Simulation summary

hexagonal ZnIr in No. 187
functional: r2SCAN
phonon-limited resistivity at 300 K along the most conductive direction (r2SCAN): 4.52 μΩ cm
ratio of the largest to the smallest principal resistivity calculated with r2SCAN: 3.53
phonon contribution to the resistivity at 77 K (Ziman formula, r2SCAN meta-GGA): 1.62 μΩ cm
phonon-limited temperature coefficient of resistivity α (r2SCAN, 300 K): 0.35 % per K
Drude transport lifetime τtr at T = 300 K: 10.9 fs
r2SCAN plasma frequency: 7.20 eV